Within LDA, Mo3Mg (Pm-3n) (on the lattice of Mo3Zn) is found to have a DOS within ~0.2 eV of EF of 0.778 states/eV per atom.
Mo4Ir2PtAg (Pmm2) (+1.5% biaxial strain in the (001) plane) was studied in r2SCAN-L, where its DOS within ~0.2 eV of EF equals 0.600 states/eV per atom.
Within HSE03, RuAlTi₂N₄ (#187) is found to have a DOS within ~0.2 eV of EF of 0.319 states/eV per atom.
Co4Al2Si3Ge (Cm) was studied in optPBE-vdW, where its DOS within ~0.2 eV of EF equals 0.326 states/eV per atom.
Within LDA, tetragonal dichromium boride (ε_biax = -2% in the (001) plane) is found to have a DOS within ~0.2 eV of EF of 0.841 states/eV per atom.
Within PBEsol, GaAg₂Au₂ (#127) (under uniaxial strain of -3% in the [110] direction) is found to have a DOS within ~0.2 eV of EF of 0.317 states/eV per atom.
Ta₅TiNb₂ (#44) was studied in r2SCAN+rVV10, where its DOS within ~0.2 eV of EF equals 1.319 states/eV per atom.
Within r²SCAN, As₃Se₂S₂ (#12) is found to have a DOS within ~0.2 eV of EF of 0.284 states/eV per atom.
Within r²SCAN, Al₆Cu₃Pt (#156) is found to have a DOS within ~0.2 eV of EF of 0.259 states/eV per atom.
La₄SbTe₃ (#65) was studied in r²SCAN, where its DOS within ~0.2 eV of EF equals 0.554 states/eV per atom.
Within OFR2, Sc5In4Tl (P4/mmm) is found to have a DOS within ~0.2 eV of EF of 0.893 states/eV per atom.
SnGeAs₂ (#122) was studied in PBEsol, where its DOS within ~0.2 eV of EF equals 0.320 states/eV per atom.
Co₂TiSi₆ (#164) (under biaxial strain of -3% in the (112̄0) plane, other dimensions fixed) was studied in BLYP, where its DOS within ~0.2 eV of EF equals 0.353 states/eV per atom.
Y2Cu2Cd (Immm) was studied in PBEsol, where its DOS within ~0.2 eV of EF equals 0.785 states/eV per atom.
TiB (titanium monoboride) (#141) was studied in optPBE-vdW, where its DOS within ~0.2 eV of EF equals 0.571 states/eV per atom.
Ni3Ge (Fm-3m) was studied in HSE06, where its DOS within ~0.2 eV of EF equals 0.453 states/eV per atom and its average vF equals 7.034 10⁵ m/s.
Within WC, HfPdNiGa (F-43m) is found to have a DOS within ~0.2 eV of EF of 0.647 states/eV per atom and an average vF of 4.002 10⁵ m/s.
Pd₆CrY (#123) was studied in HSE12s (remark: not the ground state), where its DOS within ~0.2 eV of EF equals 0.500 states/eV per atom, its spin polarization near the Fermi level equals 1.41 % and its max. atomic spin moment ms equals 3.629 μ_B.
Within r2SCAN+SOC, La₄AsPTe₂ (#25) (ε_biax = -3% in the (001) plane) is found to have a DOS within ~0.2 eV of EF of 0.321 states/eV per atom.
Within PBEsol, NiAs-type niobium monosulfide (under uniaxial strain of +3% in the [11̄00] direction) is found to have a DOS within ~0.2 eV of EF of 0.636 states/eV per atom, an average vF of 5.338 10⁵ m/s, a strain energy of 6.386 meV atom⁻¹ and a uniaxial stress σ (positive in tension) of 4.897 GPa.
Ni₂Pt₆Ta (#12) was studied in PBEsol, where its DOS within ~0.2 eV of EF equals 0.923 states/eV per atom.
Fe₂Pd₃Co₄ (#12) was studied in PBEsol, where its DOS within ~0.2 eV of EF equals 0.932 states/eV per atom, its spin polarization near the Fermi level equals -68.07 % and its max. atomic spin moment ms equals 2.792 μ_B.
PtNi4Al5 (P4/m) was studied in PBEsol, where its DOS within ~0.2 eV of EF equals 0.401 states/eV per atom.
Rh₅Hf (#65) (at 6 GPa) was studied in r²SCAN, where its DOS within ~0.2 eV of EF equals 1.030 states/eV per atom.